DFT results

Ba4GeP (space group #123), +3.6% shear, axes [110] and [001]
functional: DFT-HSE06
wavenumber of the lowest-lying optical phonon at the Brillouin zone centre (negative if imaginary): 31.72 cm-1

K3HCl2 (space group #164)
functional: DFT-PBEsol
wavenumber of the lowest-lying optical phonon at the Brillouin zone centre (negative if imaginary): 66.35 cm-1
direction-averaged optical dielectric constant: 2.511
polarization-averaged long-wavelength refractive index: 1.585
birefringence Δn (ne − no): -0.004

InGeSbSe4 (space group R3m)
functional: r²SCAN+rVV10
wavenumber of the lowest-lying optical phonon at the Brillouin zone centre (negative if imaginary): 36.84 cm-1

CaBa4Te5 (space group #139), +0.8% (110) biaxial strain
functional: DFT-PBEsol
wavenumber of the lowest-lying optical phonon at the Brillouin zone centre (negative if imaginary): 25.32 cm-1

Au4PtBa (space group #65), P = 4 GPa
functional: HISS
wavenumber of the lowest-lying optical phonon at the Brillouin zone centre (negative if imaginary): 47.50 cm-1

Al5MoNbTi (space group #123)
functional: DFT-PBEsol
wavenumber of the lowest-lying optical phonon at the Brillouin zone centre (negative if imaginary): 135.0 cm-1

Pd2BaP4 (space group #139)
functional: PET-OMat-S (machine-learned potential)
wavenumber of the lowest-lying optical phonon at the Brillouin zone centre (negative if imaginary): 84.27 cm-1

CoRuHf4 (space group #97)
functional: HSE03
wavenumber of the lowest-lying optical phonon at the Brillouin zone centre (negative if imaginary): 63.34 cm-1